Computed values

formula, system, functional, remark, XPS chemical shift of Ga 2p3/2 from the substrate component [eV], initial-state component of the Ga 2p3/2 binding energy shift with respect to the substrate line [eV], final-state contribution to the Ga 2p3/2 core-level shift relative to the substrate peak [eV]
clean GaN(10-10), "surface Ga atom (bonded to H and 3 N; 0.1 Å above the adsorbate-free surface's top heavy atom; one of 2 alike) beside reacted trisilylamine (split into H7NSi3 (on N) and 2 × H (on Ga)), coverage 1.01 per nm²", r2SCAN ΔSCF on r2SCAN+rVV10 geometries, "its lab check passed, but had no case like this; other products may be lower", 0.37, 0.23, 0.14